Calculated properties

We ran r²SCAN+rVV10 on Ca<sub>2</sub>CdBi<sub>2</sub> (Pm) (temperature: 300) and found that its four-phonon contribution to the total scattering rate of heat-carrying phonons at room temperature (BTE, r2SCAN) is 11.7 % and its κ-weighted median phonon MFP (r2SCAN, BTE, 300 K) is 20.1 nm.
We ran DFT (r2SCAN) on K<sub>3</sub>NaGa<sub>4</sub>O<sub>8</sub> (Pca2<sub>1</sub>) (temperature: 300) and found that its four-phonon contribution to the total scattering rate of heat-carrying phonons at room temperature (BTE, r2SCAN) is 25.1 % and its κ-weighted median phonon MFP (r2SCAN, BTE, 300 K) is 5.5 nm.
When CdMn<sub>3</sub>SeS<sub>3</sub> (P3m1) (temperature: 300) is calculated with DFT (r2SCAN), the four-phonon contribution to the total scattering rate of heat-carrying phonons at room temperature (BTE, r2SCAN) is 22.2 % and the κ-weighted median phonon MFP (r2SCAN, BTE, 300 K) is 46.2 nm.
When ScCr(BO<sub>3</sub>)<sub>2</sub> (R-3) (temperature: 300) is calculated with DFT (r2SCAN), the four-phonon contribution to the total scattering rate of heat-carrying phonons at room temperature (BTE, r2SCAN) is 3.2 %, the κ-weighted median phonon MFP (r2SCAN, BTE, 300 K) is 52.3 nm and the r2SCAN-calculated κ<sub>ph</sub>/CLTE at room temperature is 5.14 MW/m.
When BeAlB (F-43m) (temperature: 300, grain: 20) is calculated with DFT (r2SCAN), the four-phonon contribution to the total scattering rate of heat-carrying phonons at room temperature (BTE, r2SCAN) is 5.4 % and the κ-weighted median phonon MFP (r2SCAN, BTE, 300 K) is 77.5 nm.
When Mg<sub>3</sub>VS<sub>4</sub> (Pm-3m) (temperature: 300, grain: 20) is calculated with r²SCAN+rVV10, the four-phonon contribution to the total scattering rate of heat-carrying phonons at room temperature (BTE, r2SCAN) is 13.2 % and the κ-weighted median phonon MFP (r2SCAN, BTE, 300 K) is 73.7 nm.
When MgCrIrS<sub>4</sub> (Imma) (temperature: 300) is calculated with DFT (r2SCAN), the four-phonon contribution to the total scattering rate of heat-carrying phonons at room temperature (BTE, r2SCAN) is 3.4 % and the κ-weighted median phonon MFP (r2SCAN, BTE, 300 K) is 182.2 nm.
When Zn<sub>2</sub>PdO<sub>3</sub> (P-4m2) (temperature: 300) is calculated with DFT (r2SCAN), the four-phonon contribution to the total scattering rate of heat-carrying phonons at room temperature (BTE, r2SCAN) is 11.8 % and the κ-weighted median phonon MFP (r2SCAN, BTE, 300 K) is 57.0 nm.